DFT results

[LDA] trigonal TaWS3Se (No. 156), Nb_Ta, 1 of 4 replaced (remark: doubtful): DOS near EF (about ±0.4 eV) = 0.352 states/eV per atom
[r2SCAN] monoclinic Ag2As2S3Te3 (No. 8): DOS near EF (about ±0.4 eV) = 0.313 states/eV per atom
[PBEsol] trigonal HfZr2CN2 (No. 156), Pb_Zr (next to 6 N), 1 of 8 replaced: DOS near EF (about ±0.4 eV) = 0.230 states/eV per atom
[PBE] trigonal GeSi3C3Sn (No. 156), Sb_Ge, 1 of 4 replaced: DOS near EF (about ±0.4 eV) = 0.189 states/eV per atom
[PBE] cubic Hf4C3N (No. 221): DOS near EF (about ±0.4 eV) = 0.173 states/eV per atom
[SCAN] trigonal Hf3CN2 (No. 164): DOS near EF (about ±0.4 eV) = 0.260 states/eV per atom
[r2SCAN] orthorhombic Hf4ZrN5 (No. 71): DOS near EF (about ±0.4 eV) = 0.287 states/eV per atom
[GFN1-xTB (tight binding)] NbS2, neutral Nb vacancy in a sheet, 36-atom cell: DOS near EF (about ±0.4 eV) = 0.893 states/eV per atom
[SCAN] orthorhombic CaMgSnPBr3 (No. 47): DOS near EF (about ±0.4 eV) = 0.093 states/eV per atom
[LDA] hexagonal Pd6ZnHg (No. 187), Zn_Pd× (site 1 of 2), supercell of 24 atoms (remark: doubtful): DOS near EF (about ±0.4 eV) = 0.701 states/eV per atom
[optB88-vdW] orthorhombic PtPdGeSi (No. 26): DOS near EF (about ±0.4 eV) = 0.280 states/eV per atom
[LDA] tetragonal AlAg (No. 123): DOS near EF (about ±0.4 eV) = 0.361 states/eV per atom, ħω_p (directional average) = 8.749 eV, intraband plasma energy for polarisation parallel to the basal plane = 8.756 eV, intraband plasma frequency ωp (E ∥ c) = 8.734 eV, mean ρ0 × λ over crystal directions = 7.794 10⁻¹⁶ Ω m², basal-plane ρλ = 7.630 10⁻¹⁶ Ω m²
[r2SCAN+rVV10] rhombohedral MgY2 (No. 155): DOS near EF (about ±0.4 eV) = 1.218 states/eV per atom
[r2SCAN+rVV10] AgPAsI (Pmm2): DOS near EF (about ±0.4 eV) = 0.332 states/eV per atom
[WC] CsCl-type ruthenium monosilicide, Pd_Ru, dopant: Pd, 12.5%: DOS near EF (about ±0.4 eV) = 0.363 states/eV per atom
[LAK] rhombohedral ZrTiC2 (No. 166), P_C, dopant: P, 25%: DOS near EF (about ±0.4 eV) = 0.180 states/eV per atom
[PBE] TaNb7N8 (Pmm2), V substituting for Nb (site 5 of 7), 7.14% V: DOS near EF (about ±0.4 eV) = 0.217 states/eV per atom
[rVV10] orthorhombic Ta3HfTi4Si8 (No. 25): DOS near EF (about ±0.4 eV) = 0.597 states/eV per atom
[PBEsol] Hf4CN3 (Cmmm), O substituting for N (site 1 of 2), 1 in 12: DOS near EF (about ±0.4 eV) = 0.261 states/eV per atom
[WC] cubic TaIn (No. 221): DOS near EF (about ±0.4 eV) = 1.038 states/eV per atom, ħω_p (directional average) = 6.046 eV, mean ρ0 × λ over crystal directions = 7.273 10⁻¹⁶ Ω m²
[PBE] hcp Zn (P63/mmc), (10-10) surface, 9.2 Å film: DOS near EF (about ±0.4 eV) = 0.275 states/eV per atom
[PBEsol] rhombohedral Hf3ZrNi7Ge6 (No. 166): DOS near EF (about ±0.4 eV) = 0.743 states/eV per atom
[PBEsol] Ti4Pt3NiSi8 (Pm), neutral Ti vacancy (next to 2 Pt and 6 Si), 32-atom cell: DOS near EF (about ±0.4 eV) = 0.591 states/eV per atom
[PBE] tetragonal W2AlSi3 (No. 99), Sn_Si (next to 4 Al, 1 Si and 5 W), 1 of 12 replaced: DOS near EF (about ±0.4 eV) = 0.343 states/eV per atom